Simulation summary

compound	system	functional	remark	net Pt atom uptake per ALD cycle at 200 °C [atoms/nm²]	net Si atom uptake per ALD cycle at 200 °C [atoms/nm²]
PtSi deposition on the Si-terminated (011) face of PtSi (indexed with b < a < c) by thermal ALD with successive exposures to PtCl₂(CO)₂ and SiH₂I₂	doses: 10 Pa for 2 s then 100 Pa for 10 s, with 5 s purges	a mean-field microkinetic model on RPBE//rev-vdW-DF2 (worse than guessing on published processes)	this model missed its lab check; growth from the precursor alone may be false; the model has no sink for the precursor's carbon, so any that stays limits growth; some by-products' volatility is assumed; saturation is unsure, as dense layers rebuild the surface; no growth of PtSi, with solid C favoured; that may be false, as this functional puts deposition too far uphill	0.00	0.00